{"compound": "AgCu2Al", "space_group": "#164", "method": "PBEsol", "cell parameter a [angstrom]": 2.755, "unit-cell edge length c [angstrom]": 8.346, "density [g/cm^3]": 7.927, "⟨dNN⟩ [angstrom]": 2.583}